DFT results

Y2CuGe2O8 in Cm; r²SCAN; gap slope with pressure -33.8 meV/GPa; calculated gap slope with log volume 3.18 eV; log moment slope with log volume 0.19; hydrostatic bulk modulus 94.2 GPa
C8H4B2S6 in P21/c; r2SCAN+rVV10; energy above hull 234 meV/atom; cohesive energy 5.07 eV/atom; density 1.77 g/cm³
Sc6Pd5In in Immm; r²SCAN; wavelength (dip in reflectance) 420 nm; reflectance (dip in reflectance) 28 %
β-Hg2MoO4; r2SCAN+rVV10; mean electron effective mass 1.40 m_e